formula  space group  theory  CIELAB lightness  a*  yellowness (b*)  CIELAB chroma C*
YZnGe  No. 187  r²SCAN  75  0.00  6  6
La4PtZn3  No. 123  r²SCAN  82  -4  2  5
HoNiP  No. 194  r²SCAN  71  9  14  17
Au2AgIn  I4/mmm  r²SCAN  89  1  4  4
Pd15PtIn4  No. 123  r²SCAN  84  -3  2  4
Mg3Pd4In  No. 139  r²SCAN  82  3  16  17
Nb2CoNi3  No. 194  r²SCAN  84  1  4  4
BaCaMg2Pd  No. 123  r²SCAN  75  1  4  4
Sc8P3Te4Se  No. 166  r²SCAN  63  3  3  4
La4AuAl12  Im-3m  r²SCAN  84  -3  1  3
Ni7Ge  No. 187  r²SCAN  85  -2  5  5
Ca2Zn3Al5  Ibam  r²SCAN  80  2  -2  3
NdNiGa2  Cmmm  r²SCAN  73  -1  7  7
Ba2RuZnN  No. 123  r2SCAN+rVV10  80  -2  9  10
Y2MnCuC  No. 123  r²SCAN  72  -6  4  7
ScRuRhIn  No. 47  r²SCAN  74  1  2  3
Hf2BCl2  No. 166  r2SCAN+rVV10  63  -2  21  21
ScHf3S6  C2/m  r²SCAN  46  15  -10  18
Ca2As  No. 139  r2SCAN+rVV10  59  2  -9  9
BaRh3Ga2  No. 191  r²SCAN  78  -3  4  5
SrSn2  No. 166  r²SCAN  77  -2  -3  4
NbPdGe  Pnma  r²SCAN  78  -3  5  6
YMnAl  No. 74  r²SCAN  77  4  4  6
Ca2MgCu2  No. 15  r²SCAN  90  -3  9  9